Simulation summary

mTASK gives Ag2ZnGeSe3Te (Ama2) a DOS within ~0.4 eV of EF of 0.297 states/eV per atom. r2SCAN predicts that HfAgSi2 (P4/nmm) (on the lattice of HfCuSi2) has a compression modulus of 192 GPa. r2SCAN gives Mo5Al2C2N (R-3m) (under 10 GPa) a volume change of -4.128 %. r2SCAN gives Ta2CrZn (P4/mmm) a Debye temperature from elastic constants of 322.5 K. AM05 gives Zr3Ni4Ge4 (Immm) a DOS within ~0.4 eV of EF of 0.445 states/eV per atom. PET-OMAD-S (machine-learned potential) predicts that Zr3MoC4 (I4/mmm) has a compression modulus of 239 GPa. PET-OMat-S (machine-learned potential) gives LaErAg2Si2 (P-3m1) an elastic modulus C44 of 46.19 GPa, an isotropic Poisson ratio (VRH) of 0.266, a longitudinal sound speed in the polycrystalline material of 4.357 km/s, a vt (polycrystal) of 2.459 km/s and a Debye temperature from elastic constants of 291.2 K. PET-OMat-S (machine-learned potential) predicts that BaOsFeO6 (P-31m) has a compression modulus of 65 GPa. PBEsol gives TiMoPd4 (C2/m) an average Mo-site bond length (12 nearest neighbors) of 2.738 Å. r2SCAN gives Ru6CuRhAl16 (C2/m) an a of 9.907 Å, a lattice parameter b of 8.408 Å, a c of 8.864 Å, a theoretical density of 6.054 g/cc, a mean nearest-neighbor separation of 2.571 Å and a lattice angle β of the conventional cell of 116.5 °. PBEsol predicts that YAlCO (R-3m) (remark: without LO-TO splitting) has a highest phonon wavenumber at q = 0 (without LO–TO splitting) of 751 cm^-1. MACE-MPA-0 (machine-learned potential) predicts that YBiO4 (I41/amd) (remark: doubtful: the cell is unstable against strain in DFT) has a G_Hill of 29.63 GPa, a VRH-averaged elastic modulus E of 80.74 GPa, an elastic modulus C11 of 136.4 GPa, an elastic modulus C12 of 52.95 GPa, an elastic modulus C13 of 79.27 GPa and an elastic modulus C33 of 227.6 GPa. HSE06 predicts that Ti2Nb4Mo8AlAg (C2/m) (-0.8% strain applied along the [100] axis) has a DOS within ~0.4 eV of EF of 0.741 states/eV per atom, a strain energy of 0.710 meV per atom and a uniaxial stress (tension positive) of -1.794 GPa. PBEsol gives BaSn2Te3 (P-3m1) (P3m1 order with 17% unlike pairs) an energy per atom referenced to the P-3m1-ordered phase with 33% unlike pairs of -12.65 meV per atom. PET-MAD-S 1.6 (machine-learned potential) predicts that In5AlP6 (Pm) has a G_Hill of 32.37 GPa, a VRH-averaged elastic modulus E of 83.61 GPa, an isotropic Poisson ratio (VRH) of 0.291, a Vickers hardness predicted by an empirical model of 4.888 GPa, a longitudinal sound speed in the polycrystalline material of 5.001 km/s and a vt (polycrystal) of 2.714 km/s. SevenNet-0 (machine-learned potential) gives MoTi4N5 (I4/mmm) an elastic modulus C44 of 60.97 GPa, an isotropic Poisson ratio (VRH) of 0.330, a longitudinal sound speed in the polycrystalline material of 8.254 km/s, a vt (polycrystal) of 4.157 km/s and a Debye temperature from elastic constants of 650.1 K.